Q: What does PBEsol on HSE06 bands+SOC give for electrons in HfO2 in Pca21?
A: The total DOS mass md* at T = 300 K is 4.3 m_0, the effective density of states N_eff at 300 K is 22 ×10¹⁹ per cm³, the S (model, 1e18 cm⁻³, 300 K) is -610 μV K⁻¹, the modeled (S²σ)_max at 300 K is 6.6 μW/(cm K²), the high-frequency relative permittivity is 4.40 and the static dielectric constant is 23.4.